r2SCANh gives SrCaPbSnO6 in Pc, no. 7 an energy relative to the composition-weighted average of Sr$_{2}$PbSnO$_{6}$ and Ca$_{2}$PbSnO$_{6}$ in their P21/c forms of 7.785 meV/atom.